Simulation summary

Compound	Symmetry	System	Method	Energy of adsorption of NH3 from the Heyd–Scuseria–Ernzerhof (HSE06) functional [eV]
NiMn7O16	P2/m	(201) surface	the study of adsorption in HSE06 (starting from r2SCAN's structures)	-1.39